First-principles data

At the LDA (VWN) level, the (110) surface plane of Al₈Au (space group I4/mmm, no. 139) (12.0 Å film) (remark: doubtful: it includes the strain energy of another functional's geometry) shows a surface energy of 1.12 J/m2. At the PBEsol level, the (101̄1) surface plane of Au₂Pd (space group R3̄m, no. 166) (13.5 Å film) shows a surface energy of 1.53 J/m2. At the HSE06 level, the (100) surface of KEuPdO3 (space group C2/m) (12.6 Å film) (remark: doubtful: it includes the strain energy of another functional's geometry) shows a surface energy of 0.62 J/m2. At the r2SCAN level, the (101̄1) surface plane of Ag₂CaLi₂As₂ (space group R3̄m, no. 166) (11.2 Å film) shows a surface energy of 0.89 J/m2. According to BLYP, the (110) surface plane of TiV₂Ag₂S₆ (space group C2/m, no. 12) (9.5 Å film) (remark: doubtful: it includes the strain energy of another functional's geometry) has a surface energy of 0.12 J/m2. At the r2SCAN level, the (010) surface plane of IrTe₅ (space group C2/m, no. 12) (10.2 Å film) shows a surface energy of 0.56 J/m2. According to LDA, the (001) surface plane of TaMgGe (space group P4/nmm, no. 129) (14.0 Å film) (remark: doubtful: it includes the strain energy of another functional's geometry) has a surface energy of 1.00 J/m2. At the LDA level, the (100) surface plane of NiSr₂O₃Cl (space group P4/nmm, no. 129) (9.5 Å film) (remark: doubtful: it includes the strain energy of another functional's geometry) shows a surface energy of 1.15 J/m2. According to HSE06, the (0001) surface plane of MoTa₂Ti₆ (space group P3̄, no. 147) (11.2 Å film) (remark: doubtful: it includes the strain energy of another functional's geometry) has a surface energy of 2.54 J/m2. According to PBEsol, the (001) surface of CaRhBi (space group Pnma) (15.9 Å film) (remark: doubtful: this method may have relaxed the cell to another structure than the given one) has a surface energy of 1.07 J/m2. According to PET-OMat-S (machine-learned potential), the (100) surface plane of CoFeBaP₂ (space group I4̄m2, no. 119) (5.6 Å film) has a surface energy of 1.25 J/m2. At the rev-vdW-DF2 level, the (100) surface plane of ZnNi₂Ca₂ (space group Immm, no. 71) (6.1 Å film) (remark: doubtful: it includes the strain energy of another functional's geometry) shows a surface energy of 1.10 J/m2. At the PBEsol level, the (101̄0) surface plane of CaSr₂O₃ (space group P3̄m1, no. 164) (12.3 Å film) shows a surface energy of 1.59 J/m2. At the HSE12 level, the (100) surface of ScSeS (space group P-1) (14.9 Å film) (remark: doubtful: it includes the strain energy of another functional's geometry) shows a surface energy of 0.68 J/m2. According to PBEsol, the (010) surface plane of PdTiSi (space group Pnma, no. 62) (5.6 Å film) has a surface energy of 2.47 J/m2. At the HSE06 level, the (100) surface plane of YSrSe₂F (space group P4/nmm, no. 129) (4.1 Å film) (remark: doubtful: it includes the strain energy of another functional's geometry) shows a surface energy of 0.48 J/m2. At the r2SCAN level, the (100) surface plane of NiYSiN (space group P4/nmm, no. 129) (7.2 Å film) shows a surface energy of 1.83 J/m2. At the r2SCAN level, the (001) surface plane of VNb₂C₂ (space group C2/m, no. 12) (5.5 Å film) shows a surface energy of 2.69 J/m2. According to PBEsol, the (100) surface plane of AlPt₅ (space group C2/m, no. 12) (17.2 Å film) has a surface energy of 1.90 J/m2. At the r2SCAN level, the (001) surface of MnGaSn (space group I4/mmm) (18.3 Å film) (remark: doubtful) shows a surface energy of 0.69 J/m2. At the HSEsol+SOC level, the (110) surface plane of RuWGe₂ (space group Fm3̄m, no. 225) (4.3 Å film) (remark: doubtful: it includes the strain energy of another functional's geometry) shows a surface energy of 1.20 J/m2. According to PBEsol, the (11-20) surface of SrYZn2Ga2 (space group P-3m1) (6.7 Å film) has a surface energy of 1.27 J/m2. At the PBEsol level, the (110) surface of Ta3VW4 (space group P4/mmm) (11.2 Å film) shows a surface energy of 3.12 J/m2. According to PET-MAD-S 1.6 (machine-learned potential), the (110) surface plane of Pd₃NbMg₂ (space group P4/mmm, no. 123) (8.2 Å film) has a surface energy of 1.57 J/m2.